Task: estimate the EAM (force field) result for Cu2Ag (I4/mmm) (on the lattice of Pd2Ag).
Answer: bulk modulus B_0 86 GPa

Task: estimate the r²SCAN+D3(BJ) result for C7H6N4O (P-1) (remark: doubtful).
Answer: average electron effective mass 5.19 m0